Calculated properties

Formula & Space group & Method & Result \\
\hline
BaFe2O4 & Cmc2_1, #36 & r2SCAN+U & electrons per atom (filled shells, Ba 5p) 5.9; band centre from the valence band top (filled shells, Ba 5p) -10.58 eV; electrons per atom (filled shells, Fe 3d) 5.8; band centre from the valence band top (filled shells, Fe 3d) -4.51 eV; electrons per atom (filled shells, O 2p) 5.2; band centre from the valence band top (filled shells, O 2p) -2.04 eV \\
V2Co2Au & P4/mbm, #127 & r2SCAN & electrons per atom (filled shells, V 3d) 4.0; band centre from the Fermi level (filled shells, V 3d) -2.19 eV; electrons per atom (filled shells, Co 3d) 7.8; band centre from the Fermi level (filled shells, Co 3d) -2.37 eV; electrons per atom (filled shells, Au 5d) 9.6; band centre from the Fermi level (filled shells, Au 5d) -5.40 eV \\
La5PtSb2 & Pbam, #55 & r2SCAN+rVV10 & electrons per atom (filled shells, Sb 5s) 1.5; band centre from the Fermi level (filled shells, Sb 5s) -9.40 eV; electrons per atom (filled shells, Sb 5p) 3.7; band centre from the Fermi level (filled shells, Sb 5p) -2.67 eV \\
Au8Ga2Si & C2/m, #12 & r2SCAN & electrons per atom (filled shells, Si 3p) 2.8; band centre from the Fermi level (filled shells, Si 3p) -4.67 eV \\
Ca4MnFe3O10 & P2_1/c, #14 & r2SCAN+U & electrons per atom (filled shells, Mn 3d) 4.9; band centre from the valence band top (filled shells, Mn 3d) -3.36 eV; electrons per atom (filled shells, Fe 3d) 5.7; band centre from the valence band top (filled shells, Fe 3d) -5.62 eV; electrons per atom (filled shells, O 2p) 5.3; band centre from the valence band top (filled shells, O 2p) -2.82 eV \\
TiRhPtAu & I-4m2, #119 & r2SCAN & electrons per atom (filled shells, Au 5d) 9.6; band centre from the Fermi level (filled shells, Au 5d) -5.04 eV \\
Rb3KCe2Se6 & C2/m & r2SCAN+rVV10 & electrons per atom (filled shells, Rb 4p) 6.0; band centre from the valence band top (filled shells, Rb 4p) -10.44 eV; electrons per atom (filled shells, K 3p) 6.0; band centre from the valence band top (filled shells, K 3p) -12.57 eV; electrons per atom (filled shells, Ce 5d) 2.1; electrons per atom (filled shells, Ce 4f) 1.0 \\
RbLiCaBr4 & P2_1/m, #11 & r2SCAN+rVV10 & electrons per atom (filled shells, Rb 4p) 6.0; band centre from the valence band top (filled shells, Rb 4p) -9.34 eV; electrons per atom (filled shells, Br 4p) 5.7; band centre from the valence band top (filled shells, Br 4p) -1.28 eV \\
CoSb(PO4)2 & P-1, #2 & r2SCAN+U & electrons per atom (filled shells, Co 3d) 7.2; band centre from the valence band top (filled shells, Co 3d) -2.44 eV; electrons per atom (filled shells, Sb 5s) 1.2; band centre from the valence band top (filled shells, Sb 5s) -7.44 eV; electrons per atom (filled shells, Sb 5p) 1.2; band centre from the valence band top (filled shells, Sb 5p) -6.06 eV \\
TiMoGe & Pmmn, #59 & r2SCAN & electrons per atom (filled shells, Ti 3d) 2.9; band centre from the Fermi level (filled shells, Ti 3d) -1.75 eV; electrons per atom (filled shells, Mo 4d) 5.3; band centre from the Fermi level (filled shells, Mo 4d) -2.96 eV; electrons per atom (filled shells, Ge 4s) 1.3; band centre from the Fermi level (filled shells, Ge 4s) -9.49 eV \\
CaSnWO6 & P-31c, #163 & r2SCAN & electrons per atom (filled shells, Sn 5s) 0.6; band centre from the valence band top (filled shells, Sn 5s) -5.80 eV; electrons per atom (filled shells, Sn 5p) 0.8; band centre from the valence band top (filled shells, Sn 5p) -3.63 eV; electrons per atom (filled shells, W 5d) 3.0; band centre from the valence band top (filled shells, W 5d) -3.89 eV \\
RbV2SbO8 & C2/m, #12 & r2SCAN & electrons per atom (filled shells, Sb 5p) 1.0; band centre from the valence band top (filled shells, Sb 5p) -4.86 eV; electrons per atom (filled shells, O 2p) 4.9; band centre from the valence band top (filled shells, O 2p) -1.99 eV \\
Hf5Ni2Pt & Ibam, #72 & r2SCAN & electrons per atom (filled shells, Hf 5d) 3.1; band centre from the Fermi level (filled shells, Hf 5d) -2.19 eV; electrons per atom (filled shells, Ni 3d) 8.8; band centre from the Fermi level (filled shells, Ni 3d) -2.51 eV; electrons per atom (filled shells, Pt 5d) 8.7; band centre from the Fermi level (filled shells, Pt 5d) -4.49 eV \\
Ta2GeC & R3m, #160 & r2SCAN & electrons per atom (filled shells, Ta 5d) 4.0; band centre from the Fermi level (filled shells, Ta 5d) -3.90 eV; electrons per atom (filled shells, Ge 4s) 1.3; band centre from the Fermi level (filled shells, Ge 4s) -9.46 eV; electrons per atom (filled shells, Ge 4p) 2.9; band centre from the Fermi level (filled shells, Ge 4p) -3.71 eV \\
Ti4AuGeN2 & P-6m2, #187 & r2SCAN & electrons per atom (filled shells, Ti 3d) 2.7; band centre from the Fermi level (filled shells, Ti 3d) -2.81 eV; electrons per atom (filled shells, Au 5d) 9.6; band centre from the Fermi level (filled shells, Au 5d) -4.93 eV; electrons per atom (filled shells, Ge 4s) 1.5; band centre from the Fermi level (filled shells, Ge 4s) -9.20 eV \\
Zr2CSb & R-3m, #166 & r2SCAN & electrons per atom (filled shells, Zr 4d) 2.9; electrons per atom (filled shells, C 2p) 3.3; band centre from the Fermi level (filled shells, C 2p) -3.40 eV; electrons per atom (filled shells, Sb 5s) 1.6; band centre from the Fermi level (filled shells, Sb 5s) -9.86 eV; electrons per atom (filled shells, Sb 5p) 3.6 \\